ZrNI (space group R-3m) was studied in vdW-DF3-opt2, where its magnetic moment equals 0.00 μB per atom.
Within DFT (PBE), OsAl (space group Pm-3m) is found to have a magnetic moment of 0.00 μB per atom.
Within optB86b-vdW, Dy₂GeI₂ (space group R3̄m) (remark: 4f moments left out) is found to have a magnetic moment of 0.00 μB per atom.
Within DFT (r2SCAN), Pt11Zn5 (space group P2/m) is found to have a magnetic moment of 0.00 μB per atom.
Li₂O₆TeTi (space group Pnn2) was studied in DFT (r2SCAN), where its magnetic moment equals 0.00 μB per atom.
BrCl₂Gd (space group C2/m) was studied in r2SCAN+rVV10, where its magnetic moment equals 0.00 μB per atom.
Au₇Rb₃ (space group Cmmm) was studied in DFT (PBE), where its magnetic moment equals 0.00 μB per atom.
GePRh (space group P2₁/c) was studied in DFT (r2SCAN), where its magnetic moment equals 0.00 μB per atom.
ScTaNi2P2 (space group Pmn21) was studied in DFT (r2SCAN), where its magnetic moment equals 0.00 μB per atom.
Within DFT (r2SCAN), AlLi₇O₁₀Ta₂ (space group P1̄) is found to have a magnetic moment of 0.00 μB per atom.
Within r2SCAN+rVV10, NbPSe (space group Immm) is found to have a magnetic moment of 0.00 μB per atom.
BNa₂O₃Rb (space group Pmmn) was studied in DFT (r2SCAN), where its magnetic moment equals 0.00 μB per atom.
Within DFT (r2SCAN), BNi₂ (space group I4/mcm) is found to have a magnetic moment of 0.00 μB per atom.
BeCo₃Ga₂ (space group P3̄m1) was studied in DFT (PBE), where its magnetic moment equals 0.00 μB per atom.
ordered Sr₀.₅Ca₀.₅Pd (space group Fm3̄m) was studied in DFT (r2SCAN), where its magnetic moment equals 0.00 μB per atom.
Within DFT (r2SCAN), LaLi₇P₂ (space group R3̄m) is found to have a magnetic moment of 0.00 μB per atom.
GeLi₂S₃ (space group Cmc2₁) was studied in r2SCAN+rVV10, where its magnetic moment equals 0.00 μB per atom.
Within r2SCAN+rVV10, B₂Ir₃Y (space group P6/mmm) is found to have a magnetic moment of 0.00 μB per atom.
Within r2SCAN+rVV10, Ba3Si4H2 (space group R-3m) is found to have a magnetic moment of 0.00 μB per atom.
Within r2SCAN+rVV10, rhombohedral perovskite AlLaO₃ is found to have a magnetic moment of 0.00 μB per atom.
Within DFT (r2SCAN), MoO₁₂Y₆ (space group R3̄) is found to have a magnetic moment of 0.00 μB per atom.
Within DFT (r2SCAN), GeHfO₆Sn (space group P312) is found to have a magnetic moment of 0.00 μB per atom.
Within r2SCAN+rVV10, Cl₆Cs₂Ti (space group Fm3̄m) is found to have a magnetic moment of 0.00 μB per atom.
CaLa2Pt2 (space group Pmmn) was studied in r2SCAN+rVV10, where its magnetic moment equals 0.00 μB per atom.
Ba4Cu2O7 (space group C2/m) was studied in DFT (r2SCAN) (remark: the magnetic order is undecided), where its magnetic moment equals 0.06 μB per atom.
INbO₆ (space group P312) was studied in r2SCAN+D4, where its magnetic moment equals 0.00 μB per atom.
Within DFT (r2SCAN), NdRh₂Sb₂ (space group P4/nmm) (remark: 4f moments left out; the magnetic order is undecided) is found to have a magnetic moment of 0.08 μB per atom.
CaThSi2 (space group Pmmn) was studied in r2SCAN+rVV10, where its magnetic moment equals 0.00 μB per atom.
Within r2SCAN+rVV10, F₆GaY (space group R3̄) is found to have a magnetic moment of 0.00 μB per atom.
Sr2CoO4 (space group I4/mmm) was studied in DFT (r2SCAN) (remark: the magnetic order is undecided), where its magnetic moment equals 0.31 μB per atom.
Within r2SCAN+rVV10, GeSe₃₆Sn₁₇ (space group P3̄m1) is found to have a magnetic moment of 0.00 μB per atom.
Ru₄Sc₄SrTi (space group P4/nmm) was studied in DFT (r2SCAN), where its magnetic moment equals 0.00 μB per atom.